Calculated properties

## Hf5Sc (No. 189), under 4 GPa
DFT (PBE) results
a: 5.496 Å
c: 4.986 Å
theoretical density: 11.94 g/cc
mean nearest-neighbor separation: 3.090 Å
shortest bond length from Hf to its first coordination sphere: 3.086 Å
first-shell Hf bond distance (max.): 3.222 Å